DFT results

We ran r²SCAN+rVV10 on InCr2BS6 (R-3) and found that its maximum local moment m_max is 2.67 μB, its magnetisation μ0M is 0.00 T and its energy advantage of parallel spin alignment over the best alternative arrangement is -6 meV per magnetic atom. When SnCuP (P63mc) is calculated with r²SCAN+rVV10, the E_form is 0.09 eV atom⁻¹.